## amorphous indium gallium zinc oxide with an atomic ratio of In:Ga:Zn = 1:3:6, O atom (neighbours Zn at 1.90 Å (which has 3 O), Zn at 1.96 Å (4 O), Zn at 1.97 Å (4 O), Zn at 2.00 Å (4 O); 2.68 Å from the defect) at an O vacancy (charge +2; the missing O was bonded to 1 In and 2 Zn; nearest metals In at 2.1 Å, Zn at 2.3 Å, Zn at 3.0 Å, Ga at 3.3 Å and Zn at 3.4 Å)
r2SCAN ΔSCF results
remark: not checked against measurements; a learned potential made the glass; without the cell's charged background, about 0.2 eV higher per unit of positive charge
core-level O 1s binding-energy shift (relative to its element's mean in the defect-free film): 0.48 eV

## baddeleyite-type hafnia, silicon at the hafnium position, charge 0, atom: O with 3 Hf at 2.06 to 2.16 Å, 2.8 Å from the defect
HSE06 ΔSCF on r2SCAN geometries results
remark: such values missed their lab check
core-level O 1s binding-energy shift (relative to the same site in the perfect crystal): -0.84 eV
core-level O 1s binding-energy shift (relative to the mean over O's sites in the perfect crystal): -0.58 eV

## ordered Hf0.5Zr0.5O2 (Pc, monoclinic), zirconium vacancy complexed with tungsten at the hafnium position, polar orthorhombic phase, Hf and Zr in alternate (001) planes, charge -2, atom: O with 1 W at 1.78 Å and 1 Zr at 2.25 Å, 1.8 Å from the defect
PBEsol ΔSCF on r2SCAN geometries results
remark: such values missed their lab check
core-level O 1s binding-energy shift (relative to the same site in the perfect crystal): 0.39 eV
core-level O 1s binding-energy shift (relative to the mean over O's sites in the perfect crystal): 0.17 eV

## TiN(001)/monoclinic HfO2(010)/TiN(001) capacitor, O atom (bonded to 3 Hf at 2.08 to 2.23 Å; 2.3 Å from the defect's centre; 3.6 Å into the monoclinic HfO2(010) from the electrode's outer plane) at H on O's site (1.8 Å into the monoclinic HfO2(010) from the electrode's outer plane) in a stack
LAK ΔSCF on r2SCAN geometries results
remark: atoms' shifts narrowly missed their lab check; one small model of the interface; the stack has a lower, rebuilt form
core-level O 1s binding-energy shift (relative to the same atom without the defect): 0.81 eV

## amorphous indium gallium zinc oxide with an atomic ratio of In:Ga:Zn = 1:1:4, O atom (of a hydroxyl; neighbours Zn at 2.00 Å (which has 4 O), Zn at 2.03 Å (4 O), Zn at 2.08 Å (6 O); H at 1.002 Å; 1.0 Å from the defect) at interstitial H (charge +1; as a hydroxyl; nearest metals Zn at 2.4 Å, Zn at 2.4 Å, Zn at 2.5 Å, Zn at 2.7 Å and Zn at 2.8 Å)
HSE06 ΔSCF on r2SCAN geometries results
remark: a learned potential made the glass; without the cell's charged background, about 0.2 eV higher per unit of positive charge
core-level O 1s binding-energy shift (relative to its element's mean in the defect-free film): 0.86 eV

## a-In-Ga-O (cation ratio In:Ga = 1:5), O atom (neighbours Ga at 1.84 Å (which has 4 O), Ga at 1.88 Å (3 O), In at 2.14 Å (5 O); 2.81 Å from the defect) at interstitial H (charge -1; as H on metal; nearest metals Ga at 1.5 Å, Ga at 2.8 Å, Ga at 3.1 Å, Ga at 3.3 Å and In at 3.4 Å)
LAK ΔSCF on r2SCAN geometries results
remark: not checked against measurements; a learned potential made the glass; usually not the lowest form at this charge; without the cell's charged background, about 0.2 eV higher per unit of positive charge
core-level O 1s binding-energy shift (relative to its element's mean in the defect-free film): -0.08 eV

## amorphous In-Zn oxide (In:Zn = 1:3), O atom (of a hydroxyl; neighbours Zn at 2.16 Å (which has 4 O), In at 2.25 Å (5 O), Zn at 2.26 Å (5 O); H at 0.974 Å; 0.97 Å from the defect) at interstitial H (charge +1; as a hydroxyl; nearest metals Zn at 2.2 Å, Zn at 2.3 Å, In at 2.7 Å, In at 2.8 Å and Zn at 2.9 Å)
HSE06 ΔSCF on r2SCAN geometries results
remark: a learned potential made the glass; without the cell's charged background, about 0.2 eV higher per unit of positive charge
core-level O 1s binding-energy shift (relative to its element's mean in the defect-free film): 1.54 eV

## amorphous ZrO2 on an amorphous Al2O3 substrate, O atom (bonded to 3 Al at 1.85 to 1.99 Å; 3.4 Å from the defect's centre; 1.6 Å into the amorphous Al2O3 from the interface) at interstitial H (charge +1; 2.2 Å into the amorphous Al2O3 from the interface) in a stack
HSE06 ΔSCF results
remark: atoms' shifts narrowly missed their lab check; one small model of the interface; includes a wider rearrangement of the stack
core-level O 1s binding-energy shift (relative to the same atom without the defect): 0.09 eV